First-principles data

[r2SCAN with HSE06 band edges] Cu2O (space group Pn-3m), Fe at an interstitial site, with the pure elements as reservoirs (remark: a lower state may be missing; not checked against measurements): formation energy (E_F = E_g/2) = 2.08 eV, most stable charge state with the Fermi level at midgap = 1 e
[harmonic transition-state theory on rev-vdW-DF2] NH3* + F* → NH2* + HF* on IrAl(110) (Al/Ir termination) (remark: this method missed its lab check on barriers): log₁₀(k_−1/s⁻¹), reverse step, per site with θ = 1 for each reacting adsorbate, T = 300 °C = 9.8